First-principles data

We ran HSE06 hybrid DFT on BaAl2H2 in P-3m1 and found that its density of states within about 0.2 eV of the Fermi level is 0.036 states/eV per atom, its shear modulus (Hill average) is 38.50 GPa, its Young's modulus (Hill average) is 88.47 GPa, its elastic constant C11 is 117.2 GPa, its elastic constant C12 is 21.11 GPa and its elastic constant C13 is 19.19 GPa.
When cubic MgNbAl4 in F-43m, cubic is calculated with DFT (PBEsol), the density of states within about 0.2 eV of the Fermi level is 0.773 states/eV per atom, the shear modulus (Hill average) is 68.68 GPa, the Young's modulus (Hill average) is 169.3 GPa, the elastic constant C11 is 214.2 GPa, the elastic constant C12 is 51.09 GPa and the elastic constant C44 is 61.21 GPa.
We ran WC on orthorhombic MgZr3Ir2NiAl2 in Amm2, orthorhombic and found that its density of states within about 0.2 eV of the Fermi level is 0.656 states/eV per atom.
We ran DFT-LDA on hexagonal SnCuP in P-62m, hexagonal and found that its density of states within about 0.2 eV of the Fermi level is 0.200 states/eV per atom.
We ran DFT-LDA on tetragonal TiAu4 in I4/m, tetragonal (ε_[100] = +1.5%, uniaxial) and found that its density of states within about 0.2 eV of the Fermi level is 0.659 states/eV per atom.
We ran LDA+SOC on tetragonal Ti4Fe in I4/m, tetragonal (pressure: 6 GPa) and found that its density of states within about 0.2 eV of the Fermi level is 1.249 states/eV per atom.
We ran optB86b-vdW+SOC on tetragonal Ag3CoAl4 in P4/mmm, tetragonal and found that its density of states within about 0.2 eV of the Fermi level is 0.399 states/eV per atom, its largest spin moment on one atom is 0.553 μB and its largest orbital moment on one atom, in size is 0.024 μB.
When monoclinic NaO3 in P21, monoclinic ([001] axis strained by +1%, remaining dimensions unchanged) is calculated with vdW-DF-C09, the density of states within about 0.2 eV of the Fermi level is 1.133 states/eV per atom, the energy relative to the unstrained cell is 0.135 meV/atom and the uniaxial stress, positive in tension is 0.376 GPa.
When tetragonal La2YGa in P4/mmm, tetragonal (constrained to the La2YSn lattice) is calculated with HSE06 hybrid DFT (remark: doubtful), the density of states within about 0.2 eV of the Fermi level is 0.779 states/eV per atom.
When tetragonal CoSn2 in I4/mcm, tetragonal (ε_[100] = +2.4%, uniaxial) is calculated with LDA+SOC, the density of states within about 0.2 eV of the Fermi level is 0.507 states/eV per atom.
When L12 Ni3Sn is calculated with r²SCAN+rVV10, the density of states within about 0.2 eV of the Fermi level is 0.657 states/eV per atom, the mean Fermi velocity is 1.522 10⁵ m/s, the Drude plasma energy (mean over directions) is 1.701 eV and the resistivity times mean free path, ρλ (mean over directions) is 28.04 10⁻¹⁶ Ω m².
When rhombohedral SrSi2 in R-3m, rhombohedral is calculated with HISS, the density of states within about 0.2 eV of the Fermi level is 0.123 states/eV per atom.